MoP (P-6m2), +2.4% uniaxial strain along [1-100], other dimensions held / r2SCAN meta-GGA / softest optical mode frequency at q = 0 (negative if unstable): 379.1 cm^-1
TaNbP<sub>2</sub> (Pmm2, orthorhombic), biaxially strained by +1.5% in the (010) plane / HSE12s / cell volume per atom: 15.8 Å^3/atom
calcium indium oxide (Fd-3m, cubic) / DFT (PBEsol) (remark: doubtful) / direction-averaged hole mass m<sub>h</sub> (harmonic mean): 1.792 m0
HgAg<sub>2</sub>I<sub>4</sub> (I-42m, tetragonal) / vdW-DF3-opt2 / formation energy: -0.50 eV/atom
Rb<sub>2</sub>SrCd<sub>2</sub>O<sub>4</sub> (C2/m, monoclinic), same cell size and shape as Rb<sub>2</sub>BaCd<sub>2</sub>O<sub>4</sub> / DFT (PBEsol) (remark: without LO-TO splitting) / highest Γ-point phonon frequency: 454 cm^-1
ReMoS<sub>3</sub>Te (P3m1, trigonal), at 6 GPa / optB88-vdW / average DOS within approximately ±0.2 eV of the Fermi level: 0.376 states/eV per atom
CdZnSe2 (Cm) / HSE06 hybrid DFT / softest optical mode frequency at q = 0 (negative if unstable): 40.19 cm^-1
W<sub>2</sub>HfSi<sub>2</sub>C<sub>5</sub> (P3m1, trigonal) / HSE06 hybrid DFT / cell volume per atom: 12.4 Å^3/atom